Computed values

When SnPb3SSe2Te [Pmmm] is calculated with PET-OMat-S (machine-learned potential) (remark: doubtful: the cell and its end members may not have kept one structure), the excess enthalpy over a mechanical mixture of Pmmm Pb4SSe2Te and Pmmm Sn4SSe2Te is -1.284 meV/atom.
We ran PET-OMat-S (machine-learned potential) on Sn2Pb2SSe2Te [Pmmm] (remark: doubtful: the cell and its end members may not have kept one structure) and found that its excess enthalpy over a mechanical mixture of Pmmm Pb4SSe2Te and Pmmm Sn4SSe2Te is 7.385 meV/atom.